First-principles data

GGA-PBEsol predicts that TiIrCoGe [I-4m2, tetragonal] (remark: without LO-TO splitting) has an ω_max(Γ) of 294 cm⁻¹. r²SCAN predicts that WCoAl5 [P4/mmm, tetragonal] has a near-Fermi-level density of states (DOS, window half-width ≈ 0.2 eV) of 0.606 states/eV per atom. GGA-PBEsol gives CaMgLaAg [F-43m, cubic] a resistivity ρ at 300 K of 34.9 uOhm cm. r²SCAN+SOC gives Na2SrPbI6 [R3, rhombohedral] (remark: doubtful) an electron effective mass m* of 1.94 m0. DFT-LDA gives Pd2Cu2Zn [I4/mmm, tetragonal] (lattice fixed to that of Pd2Au2Zn) a near-Fermi-level density of states (DOS, window half-width ≈ 0.2 eV) of 0.302 states/eV per atom. PET-OMat-S (machine-learned potential) gives Cs2YScS4 [P-3m1, trigonal] a min. optical phonon freq. at Γ (imag. as negative) of 46.44 cm⁻¹, an average κL at room temperature of 2.678 W/(m K), a κL perpendicular to c at room temperature of 3.140 W/(m K), a c-axis lattice thermal conductivity at room temperature of 1.752 W/(m K) and a mean phonon thermal conductivity κph at room temperature, excluding phonon-isotope scattering of 2.682 W/(m K). HSE06+D3(BJ) predicts that SO3 [P21/c, monoclinic] ((001) in-plane biaxial strain of +0.75%) (remark: without LO-TO splitting) has an ω_max(Γ) of 1563 cm⁻¹. r²SCAN predicts that Ga4Al4P3As5 [Cm, monoclinic] (lattice fixed to that of In4Al4P3As5) (remark: without LO-TO splitting) has an ω_max(Γ) of 385 cm⁻¹.